WMoS2Se2 [Pm], neutral S vacancy (site 2 of 4), 24-atom cell / r2SCAN+D3(BJ) / average outward breathing displacement of the defect's nearest neighbours -0.048 Å / maximum host-atom displacement 0.075 Å
ZrHfSi2O8 [No. 119], neutral silicon vacancy (V_Si) (site 2 of 2), 36-atom simulation cell / PBE / average outward breathing displacement of the defect's nearest neighbours 0.075 Å / maximum host-atom displacement 0.102 Å
MgAl3 [Cmmm], neutral Al vacancy (next to 8 Al and 4 Mg), 32-atom cell / PBEsol / average outward breathing displacement of the defect's nearest neighbours -0.022 Å / maximum host-atom displacement 0.083 Å
Nb2TaTiC4 [No. 99], neutral titanium vacancy (V_Ti), 32-atom simulation cell / r2SCAN / average outward breathing displacement of the defect's nearest neighbours 0.069 Å / maximum host-atom displacement 0.095 Å
TiZrBa2O6 [No. 225], neutral barium vacancy (V_Ba), 40-atom simulation cell / PBEsol / average outward breathing displacement of the defect's nearest neighbours 0.078 Å / maximum host-atom displacement 0.080 Å
Ga4Al4P5As3 [P1], neutral P-on-Al antisite (site 4 of 4), 32-atom cell / PBE / average outward breathing displacement of the defect's nearest neighbours 0.012 Å / maximum host-atom displacement 0.064 Å
SbBN2 [No. 164], neutral antimony vacancy (V_Sb), 32-atom simulation cell / rev-vdW-DF2 / average outward breathing displacement of the defect's nearest neighbours -0.228 Å / maximum host-atom displacement 0.229 Å
Bi5SbSeTe5 [No. 156], neutral tellurium vacancy (V_Te) (site 1 of 5), 36-atom simulation cell / PBE+D3(BJ) / average outward breathing displacement of the defect's nearest neighbours -0.123 Å / maximum host-atom displacement 0.168 Å
Ti2SiGe [No. 47], neutral titanium vacancy (V_Ti) (site 1 of 2), -1.2% biaxial strain in the (100) plane of the ordered structure, 32-atom supercell / PBE / average outward breathing displacement of the defect's nearest neighbours -0.041 Å / maximum host-atom displacement 0.084 Å
Al2In3ScN6 [No. 156], neutral nitrogen vacancy (V_N) (next to 1 In and 3 Sc), 36-atom simulation cell / PBE / average outward breathing displacement of the defect's nearest neighbours -0.064 Å / maximum host-atom displacement 0.206 Å
ScTaO4 [I41md], neutral O vacancy (next to 2 Sc and 1 Ta), 36-atom cell / PBE / average outward breathing displacement of the defect's nearest neighbours 0.010 Å / maximum host-atom displacement 0.112 Å
CoFe7 [No. 139], neutral cobalt vacancy (V_Co), biaxially strained by -2.4% in the (001) plane, cell of 32 atoms / PBEsol / average outward breathing displacement of the defect's nearest neighbours -0.068 Å / maximum host-atom displacement 0.068 Å